Formula	Case	Functional	Remark	Energy of molecular adsorption, with negative values meaning bound [eV]
a-HfO$_2$ with a surface OH coverage of 6.7 per nm²	(cyclopentadienyl)trimethoxohafnium adsorbed on a full inhibitor layer of acetic acid (bound by AcOH + OH* → C2H3O2* + H2O; 6.7 per nm²), less one molecule per cell,, 1.19 nm² surface unit cell	HSE06-D3(BJ)//r2SCAN+rVV10	not checked against measurements; includes a rearrangement of the surface; one patch of a glass that a learned potential made	-0.84
clean (100) surface of TiN	(ethylcyclopentadienyl)(pyrrolyl)ruthenium adsorbed on a full inhibitor layer of butanethiol (bound by BuSH → C4H9S* + ½ H2; 5.6 per nm²), 1.78 nm² surface unit cell	r2SCAN+rVV10	not checked against measurements; its electronic state is in doubt; the reference layer relaxed to a lower form	-0.44
a-SiO$_2$ with a surface OH coverage of 4.1 per nm²	H2 adsorbed on a full inhibitor layer of butanoic acid (bound by nPrCOOH + OH* → C4H7O2* + H2O; 3.4 per nm²), 1.45 nm² surface unit cell	rev-vdW-DF2//r2SCAN+rVV10	r2SCAN+rVV10 missed its lab check on layers' densities and losses; one patch of a glass that a learned potential made; the slab has a lower form	-0.12